Computed values

Crystal & Symmetry & Method & Real part of the dielectric constant at a wavelength of 633 nm & Imaginary part of the dielectric constant at a wavelength of 633 nm \\
\hline
TaSnSe2 & C2 & r²SCAN & 0.92 & 10 \\
BiPt2Zr2 & P4/mbm & r²SCAN & -1.4 & 23 \\
Zn8Au3Sr3 & C2/m & r²SCAN & -14 & 16 \\
Zn3Ir & I4/mmm & r²SCAN & 2.5 & 12 \\
SiB6 & R-3m & r²SCAN & 2.7 & 5.4 \\
AgCaSr & I4mm & r²SCAN & -10 & 5.4 \\
Cu2S & Imm2 & r²SCAN & 12 & 2.2 \\
CuMn3Ti4 & Pmmm & r²SCAN & -0.09 & 14 \\